First-principles data

## Zn<sub>2</sub>Si<sub>2</sub>AsP<sub>3</sub> (space group C2, #5)
r²SCAN results
mass per unit volume: 3.77 g/cm³
energy relative to competing phases: 4 meV atom⁻¹
energy of cohesion: 3.53 eV atom⁻¹

## NiTiWO<sub>6</sub> (space group P4<sub>2</sub>nm, #102)
r²SCAN+U results
mass per unit volume: 6.67 g/cm³
energy relative to competing phases: 33 meV atom⁻¹

## Mg3BN3 (space group P63/mmc)
r²SCAN+rVV10 results
mass per unit volume: 2.42 g/cm³
energy relative to competing phases: 23 meV atom⁻¹
energy of cohesion: 4.80 eV atom⁻¹
observed: density 2.4 g/cm³ (hexagonal, Mg3BN3(I), low-pressure phase, calculated from lattice parameters)

## TbOBr (space group R-3m, #166)
rev-vdW-DF2 results
mass per unit volume: 6.67 g/cm³
energy relative to competing phases: 283 meV atom⁻¹

## BaSbTe<sub>3</sub> (space group P2<sub>1</sub>2<sub>1</sub>2<sub>1</sub>, #19)
r²SCAN+rVV10 results
mass per unit volume: 6.00 g/cm³
energy relative to competing phases: -21 meV atom⁻¹
energy of cohesion: 3.44 eV atom⁻¹

## CdNi<sub>4</sub>O<sub>8</sub> (space group R-3m, #166)
r²SCAN results
mass per unit volume: 5.22 g/cm³
energy relative to competing phases: 4 meV atom⁻¹
energy of cohesion: 4.30 eV atom⁻¹
DOS at the Fermi level: 0.07 per eV per atom

## AlTa11N12 (space group R32)
r²SCAN results
mass per unit volume: 14.17 g/cm³
energy relative to competing phases: 168 meV atom⁻¹
energy of cohesion: 7.40 eV atom⁻¹
DOS at the Fermi level: 0.27 per eV per atom

## Pd<sub>13</sub>Zn<sub>3</sub> (space group Amm2, #38)
r²SCAN results
mass per unit volume: 11.18 g/cm³
energy relative to competing phases: 15 meV atom⁻¹
energy of cohesion: 3.86 eV atom⁻¹
DOS at the Fermi level: 0.94 per eV per atom